the reconstructed clean β-Ga2O3(010) surface after adsorption of 20.4 H/nm² (1.37 nm^2 surface supercell) was studied in r²SCAN+rVV10 (remark: a rebuilt layer, which a real surface needn't reach), where its avg. Bader partial charge prior to modification, surface O binding 1 added H equals -1.30 e, its final-state mean Bader charge of surface oxygen bonded to 1 added H equals -1.29 e, its pre-modification average O–Ga back-bond distance (bonds that remain unbroken) at surface O sites that bind 1 added H equals 1.957 Å and its dbb(O–Ga), mean over intact back bonds, after modification, surface O bonded to 1 added H equals 1.961 Å.
Within r²SCAN+rVV10, initially bare amorphous InGaZnO4, after replacing 1.7 O per nm² by S (1.16 nm² cell) (remark: one patch of a glass that a learned potential made) is found to have an avg. Bader partial charge prior to modification, surface Ga binding 1 added S of 1.90 e, a final-state mean Bader charge of surface gallium bonded to 1 added S of 1.73 e, a pre-modification average Ga–O back-bond distance (bonds that remain unbroken) at surface Ga sites that bind 1 added S of 1.882 Å and a dbb(Ga–O), mean over intact back bonds, after modification, surface Ga bonded to 1 added S of 1.877 Å.
Within r²SCAN+rVV10, a rearranged NH2- and NH-terminated amorphous Si3N4 surface in which 1.7 NH2 groups per nm² have been replaced by chlorine (1.16 nm^2 surface supercell) (remark: one patch of a glass that a learned potential made) is found to have an avg. Bader partial charge prior to modification, surface Si binding 1 added Cl of 3.19 e, a final-state mean Bader charge of surface silicon bonded to 1 added Cl of 3.14 e, a pre-modification average Si–N back-bond distance (bonds that remain unbroken) at surface Si sites that bind 1 added Cl of 1.767 Å and a dbb(Si–N), mean over intact back bonds, after modification, surface Si bonded to 1 added Cl of 1.751 Å.
initially bare monoclinic ZrO2(-111), after replacing 5.3 O per nm² by S (1.33 nm² cell) was studied in r²SCAN+rVV10, where its avg. Bader partial charge prior to modification, surface Zr binding 2 added S equals 2.65 e, its final-state mean Bader charge of surface zirconium bonded to 2 added S equals 2.51 e, its pre-modification average Zr–O back-bond distance (bonds that remain unbroken) at surface Zr sites that bind 2 added S equals 2.158 Å and its dbb(Zr–O), mean over intact back bonds, after modification, surface Zr bonded to 2 added S equals 2.132 Å.
Within r²SCAN+rVV10, amorphous HfO2 with 10.0 HF nm⁻² adsorbed on the clean surface (1.20 nm^2 surface supercell) (remark: a rebuilt layer, which a real surface needn't reach; one patch of a glass that a learned potential made) is found to have an avg. Bader partial charge prior to modification, surface Hf binding 1 added F of 2.66 e, a final-state mean Bader charge of surface hafnium bonded to 1 added F of 2.75 e, a pre-modification average Hf–O back-bond distance (bonds that remain unbroken) at surface Hf sites that bind 1 added F of 2.138 Å and a dbb(Hf–O), mean over intact back bonds, after modification, surface Hf bonded to 1 added F of 2.142 Å.
Within r²SCAN+rVV10, Si0.5Ge0.5(100)-(2×1), one H per dimer atom, with 4.9 HCl nm⁻² adsorbed (1.23 nm^2 surface supercell) (remark: a rebuilt layer, which a real surface needn't reach; one random arrangement of the alloy) is found to have an avg. Bader partial charge prior to modification, surface Si binding 1 added H of 0.40 e, a final-state mean Bader charge of surface silicon bonded to 1 added H of 1.13 e, a pre-modification mean length of intact back-bonds to Ge and Si at surface Si sites that receive 1 added H of 2.385 Å and an average length of intact back bonds to Ge and Si after modification, for surface Si bonded to 1 added H of 2.362 Å.
Within r²SCAN+rVV10, the clean Mo(110) surface after uptake of 14.3 S atoms/nm² (0.84 nm^2 surface supercell) (remark: a rebuilt layer, which a real surface needn't reach) is found to have an average Bader atomic charge before the modification, for lifted surface Mo bonded to 4 of the added S of -0.07 e and a mean Bader charge of lifted surface Mo bonded to 4 S from the added atoms, after modification of 1.44 e.
hydroxylated bixbyite Y2O3(111), with 3.1 bridging OH per nm², after replacing 2.1 OH per nm² by Cl (1.94 nm² cell) was studied in r²SCAN+rVV10, where its avg. Bader partial charge prior to modification, surface Y binding 1 added Cl equals 2.23 e, its final-state mean Bader charge of surface yttrium bonded to 1 added Cl equals 2.21 e, its pre-modification average Y–O back-bond distance (bonds that remain unbroken) at surface Y sites that bind 1 added Cl equals 2.276 Å and its dbb(Y–O), mean over intact back bonds, after modification, surface Y bonded to 1 added Cl equals 2.265 Å.
surface-hydroxylated hexagonal La2O3(0001) with a rearranged, OH-bearing structure, after replacement of 7.5 × 10¹⁴ OH/cm² with Br (1.20 nm^2 surface supercell) was studied in r²SCAN+rVV10 (remark: a rebuilt layer, which a real surface needn't reach), where its avg. Bader partial charge prior to modification, surface La binding 2 added Br equals 2.13 e, its final-state mean Bader charge of surface lanthanum bonded to 2 added Br equals 2.07 e, its pre-modification average La–O back-bond distance (bonds that remain unbroken) at surface La sites that bind 2 added Br equals 2.481 Å and its dbb(La–O), mean over intact back bonds, after modification, surface La bonded to 2 added Br equals 2.370 Å.
pristine MgO(100) after adsorption of 5.7 HBr/nm² (1.41 nm^2 surface supercell) was studied in r²SCAN+rVV10 (remark: a rebuilt layer, which a real surface needn't reach), where its avg. Bader partial charge prior to modification, surface Mg binding 1 added Br equals 1.74 e, its final-state mean Bader charge of surface magnesium bonded to 1 added Br equals 1.74 e, its pre-modification average Mg–O back-bond distance (bonds that remain unbroken) at surface Mg sites that bind 1 added Br equals 2.095 Å and its dbb(Mg–O), mean over intact back bonds, after modification, surface Mg bonded to 1 added Br equals 2.110 Å.
Within r²SCAN+rVV10, rearranged OH-terminated amorphous Al2O3 after adsorption of 1.8 HF/nm² (1.11 nm^2 surface supercell) (remark: a rebuilt layer, which a real surface needn't reach; one patch of a glass that a learned potential made) is found to have an avg. Bader partial charge prior to modification, surface Al binding 2 added F of 2.57 e, a final-state mean Bader charge of surface aluminum bonded to 2 added F of 2.60 e, a pre-modification average Al–O back-bond distance (bonds that remain unbroken) at surface Al sites that bind 2 added F of 1.834 Å and a dbb(Al–O), mean over intact back bonds, after modification, surface Al bonded to 2 added F of 1.795 Å.
Within r²SCAN+rVV10, I-adsorbed NiAl(110) (θ = 8.7 I/nm², initially adsorbate-free surface) (0.92 nm^2 surface supercell) (remark: a rebuilt layer, which a real surface needn't reach) is found to have an avg. Bader partial charge prior to modification, surface Ni binding 1 added I of -1.81 e, a final-state mean Bader charge of surface nickel bonded to 1 added I of -1.49 e, a pre-modification average Ni–Al back-bond distance (bonds that remain unbroken) at surface Ni sites that bind 1 added I of 2.445 Å and a dbb(Ni–Al), mean over intact back bonds, after modification, surface Ni bonded to 1 added I of 2.446 Å.
H-adsorbed AlN(10-10) (θ = 6.5 H/nm², initially adsorbate-free surface) (0.93 nm^2 surface supercell) was studied in r²SCAN+rVV10, where its avg. Bader partial charge prior to modification, surface N binding 1 added H equals -2.42 e, its final-state mean Bader charge of surface nitrogen bonded to 1 added H equals -2.06 e, its pre-modification average N–Al back-bond distance (bonds that remain unbroken) at surface N sites that bind 1 added H equals 1.804 Å and its dbb(N–Al), mean over intact back bonds, after modification, surface N bonded to 1 added H equals 1.893 Å.
the clean Ni(111) surface after uptake of 6.4 S atoms/nm² (0.62 nm^2 surface supercell) was studied in r²SCAN+rVV10 (remark: its electronic state is in doubt), where its avg. Bader partial charge prior to modification, surface Ni binding 1 added S equals -0.04 e, its final-state mean Bader charge of surface nickel bonded to 1 added S equals 0.15 e, its dbb(Ni–Ni), mean over intact back bonds, before modification, surface Ni bonded to 1 added S equals 2.446 Å and its mean interatomic distance along intact Ni–Ni back bonds in the modified surface, for surface Ni binding 1 added S equals 2.453 Å.
Within r²SCAN+rVV10, the clean Al(111) surface after uptake of 10.9 Cl atoms/nm² (0.83 nm^2 surface supercell) (remark: a rebuilt layer, which a real surface needn't reach) is found to have an avg. Bader partial charge prior to modification, surface Al binding 1 added Cl of 0.01 e, a final-state mean Bader charge of surface aluminum bonded to 1 added Cl of 0.38 e, a dbb(Al–Al), mean over intact back bonds, before modification, surface Al bonded to 1 added Cl of 2.835 Å and a mean interatomic distance along intact Al–Al back bonds in the modified surface, for surface Al binding 1 added Cl of 2.834 Å.
Within r²SCAN+rVV10, anatase TiO2(101) following replacement of oxygen by bromine on the bare surface, 5.2 O/nm² removed and 2 Br added per O (1.16 nm^2 surface supercell) (remark: a rebuilt layer, which a real surface needn't reach) is found to have an avg. Bader partial charge prior to modification, surface Ti binding 1 added Br of 2.35 e, a final-state mean Bader charge of surface titanium bonded to 1 added Br of 2.25 e, a pre-modification average Ti–O back-bond distance (bonds that remain unbroken) at surface Ti sites that bind 1 added Br of 1.953 Å and a dbb(Ti–O), mean over intact back bonds, after modification, surface Ti bonded to 1 added Br of 1.974 Å.